Computed values

UZrO4 in P4/mmm
functional: r2SCAN meta-GGA
V/N: 12.3 A^3/atom